According to PBEsol ΔSCF on r²SCAN+rVV10 geometries, a surface Hf atom (bonded to 5 O and N, and to O of the adsorbate; 1.3 Å below the adsorbate-free surface's top heavy atom) beside intact adsorbed H2O2 on aminated monoclinic HfO2(001), with 3.8 bridging NH2 and 3.8 bridging OH per nm² (coverage 0.95 per nm²) (remark: its lab check passed, but had no case like this; the surface is metastable, as it has a lower form; less sure for a transition metal in a compound) has a ΔBE(Hf 4f7/2) vs. the substrate peak of -0.16 eV.

At the r²SCAN ΔSCF on r²SCAN+rVV10 geometries level, a Hf atom (in Cl3H5HfN3Ti; bonded to 3 N, and to 3 N of the surface) of the adsorbed product of the step Hf-N-H* + TiCl4 → Hf-N-TiCl3* + HCl (earlier: HfCl4 binds at N-H and loses Cl as HCl, then NH3 replaces the grafted group's Cl with NH2, releasing HCl (three times)) on (0001) face of beta-Si3N4 bearing 6.0 NH2 and 6.0 NH species per square nanometre (coverage = 0.67/nm2) (remark: not checked against measurements; the product may have lower forms; less sure for a transition metal in a compound) shows a shift in Hf 4f7/2 core ionisation energy relative to hafnium attached to 4 Cl in HfCl4 gas of -4.70 eV, a Hf 4f7/2 initial-state shift vs. Hf bound to 4 Cl in HfCl4(g) of -3.46 eV and a final-state component ΔE_final of the Hf 4f7/2 shift from Hf bonded to 4 Cl in HfCl4 gas of -1.24 eV.